gaseous IrOCl3, name: trichlorooxoiridium by binary-encounter-Bethe (BEB) theory on G0W0 levels//ωB97X-D3(BJ) (remark: not checked against measurements) → electron-impact ionization rate coefficient (Maxwellian electrons, kT = 2 eV) 3.2e-16 m³/s, electron-impact ionization rate coefficient (Maxwellian electrons, kT = 3 eV) 2.9e-15 m³/s, electron-impact ionization rate coefficient (Maxwellian electrons, kT = 5 eV) 2.1e-14 m³/s, electron-impact ionization rate coefficient (Maxwellian electrons, kT = 10 eV) 1.1e-13 m³/s
gaseous WMe5, name: pentamethyltungsten by binary-encounter-Bethe (BEB) theory on G0W0 levels//ωB97X-D3(BJ) (remark: not checked against measurements) → electron-impact ionization rate coefficient (Maxwellian electrons, kT = 2 eV) 1.1e-15 m³/s, electron-impact ionization rate coefficient (Maxwellian electrons, kT = 3 eV) 7.1e-15 m³/s, electron-impact ionization rate coefficient (Maxwellian electrons, kT = 5 eV) 4e-14 m³/s, electron-impact ionization rate coefficient (Maxwellian electrons, kT = 10 eV) 1.9e-13 m³/s
gaseous Rh(hfac)(C2H4), name: (ethylene)(hexafluoroacetylacetonato)rhodium by binary-encounter-Bethe (BEB) theory on Hartree-Fock orbitals with an ωB97M-V threshold (remark: not checked against measurements) → electron-impact ionization rate coefficient (Maxwellian electrons, kT = 2 eV) 4.9e-16 m³/s, electron-impact ionization rate coefficient (Maxwellian electrons, kT = 3 eV) 3.6e-15 m³/s, electron-impact ionization rate coefficient (Maxwellian electrons, kT = 5 eV) 2.3e-14 m³/s
gaseous SeMeCl, name: chloro(methyl)selenium by binary-encounter-Bethe (BEB) theory on G0W0 levels//ωB97X-D3(BJ) (remark: not checked against measurements) → electron-impact ionization rate coefficient (Maxwellian electrons, kT = 2 eV) 4.4e-16 m³/s, electron-impact ionization rate coefficient (Maxwellian electrons, kT = 3 eV) 3.1e-15 m³/s, electron-impact ionization rate coefficient (Maxwellian electrons, kT = 5 eV) 1.8e-14 m³/s, electron-impact ionization rate coefficient (Maxwellian electrons, kT = 10 eV) 8.7e-14 m³/s
gaseous TiH4, name: titanium tetrahydride by binary-encounter-Bethe (BEB) theory on G0W0 levels//ωB97X-D3(BJ) (remark: not checked against measurements) → electron-impact ionization rate coefficient (Maxwellian electrons, kT = 2 eV) 1.6e-16 m³/s, electron-impact ionization rate coefficient (Maxwellian electrons, kT = 3 eV) 1.5e-15 m³/s, electron-impact ionization rate coefficient (Maxwellian electrons, kT = 5 eV) 9.7e-15 m³/s, electron-impact ionization rate coefficient (Maxwellian electrons, kT = 10 eV) 4.7e-14 m³/s
gaseous IrCl2Br, name: bromodichloroiridium by binary-encounter-Bethe (BEB) theory on G0W0 levels//ωB97X-D3(BJ) (remark: not checked against measurements) → electron-impact ionization rate coefficient (Maxwellian electrons, kT = 2 eV) 5e-16 m³/s, electron-impact ionization rate coefficient (Maxwellian electrons, kT = 3 eV) 4.1e-15 m³/s, electron-impact ionization rate coefficient (Maxwellian electrons, kT = 5 eV) 2.6e-14 m³/s, electron-impact ionization rate coefficient (Maxwellian electrons, kT = 10 eV) 1.3e-13 m³/s
gaseous AuF2, name: gold difluoride by binary-encounter-Bethe (BEB) theory on G0W0 levels//ωB97X-D3(BJ) (remark: not checked against measurements) → electron-impact ionization rate coefficient (Maxwellian electrons, kT = 2 eV) 5.7e-17 m³/s, electron-impact ionization rate coefficient (Maxwellian electrons, kT = 3 eV) 7.2e-16 m³/s, electron-impact ionization rate coefficient (Maxwellian electrons, kT = 5 eV) 6.5e-15 m³/s, electron-impact ionization rate coefficient (Maxwellian electrons, kT = 10 eV) 4.2e-14 m³/s
gaseous Zr(iPr)Cl3, name: trichloro(isopropyl)zirconium by binary-encounter-Bethe (BEB) theory on G0W0 levels//ωB97X-D3(BJ) (remark: not checked against measurements) → electron-impact ionization rate coefficient (Maxwellian electrons, kT = 2 eV) 4.6e-16 m³/s, electron-impact ionization rate coefficient (Maxwellian electrons, kT = 3 eV) 4.3e-15 m³/s, electron-impact ionization rate coefficient (Maxwellian electrons, kT = 5 eV) 3.1e-14 m³/s, electron-impact ionization rate coefficient (Maxwellian electrons, kT = 10 eV) 1.6e-13 m³/s
gaseous TiCp(OH)2, name: (cyclopentadienyl)dihydroxotitanium by binary-encounter-Bethe (BEB) theory on G0W0 levels//ωB97X-D3(BJ) (remark: not checked against measurements) → electron-impact ionization rate coefficient (Maxwellian electrons, kT = 2 eV) 7.4e-16 m³/s, electron-impact ionization rate coefficient (Maxwellian electrons, kT = 3 eV) 5e-15 m³/s, electron-impact ionization rate coefficient (Maxwellian electrons, kT = 5 eV) 2.9e-14 m³/s, electron-impact ionization rate coefficient (Maxwellian electrons, kT = 10 eV) 1.4e-13 m³/s
gaseous RhI(CO)2, name: dicarbonyliodorhodium by binary-encounter-Bethe (BEB) theory on G0W0 levels//ωB97X-D3(BJ) (remark: not checked against measurements) → electron-impact ionization rate coefficient (Maxwellian electrons, kT = 2 eV) 8.6e-16 m³/s, electron-impact ionization rate coefficient (Maxwellian electrons, kT = 3 eV) 5.7e-15 m³/s, electron-impact ionization rate coefficient (Maxwellian electrons, kT = 5 eV) 3e-14 m³/s, electron-impact ionization rate coefficient (Maxwellian electrons, kT = 10 eV) 1.3e-13 m³/s
gaseous MnO, name: manganese monoxide by binary-encounter-Bethe (BEB) theory on Hartree-Fock orbitals with an ωB97M-V threshold (remark: not checked against measurements; its ionization threshold is unsure) → electron-impact ionization rate coefficient (Maxwellian electrons, kT = 2 eV) 3.7e-16 m³/s, electron-impact ionization rate coefficient (Maxwellian electrons, kT = 3 eV) 2.2e-15 m³/s, electron-impact ionization rate coefficient (Maxwellian electrons, kT = 5 eV) 1e-14 m³/s, electron-impact ionization rate coefficient (Maxwellian electrons, kT = 10 eV) 4.2e-14 m³/s
gaseous RhCp(chd), name: (1,3-cyclohexadiene)(cyclopentadienyl)rhodium by binary-encounter-Bethe (BEB) theory on G0W0 levels//ωB97X-D3(BJ) (remark: not checked against measurements) → electron-impact ionization rate coefficient (Maxwellian electrons, kT = 2 eV) 2.1e-15 m³/s, electron-impact ionization rate coefficient (Maxwellian electrons, kT = 3 eV) 1.2e-14 m³/s, electron-impact ionization rate coefficient (Maxwellian electrons, kT = 5 eV) 6.3e-14 m³/s, electron-impact ionization rate coefficient (Maxwellian electrons, kT = 10 eV) 2.8e-13 m³/s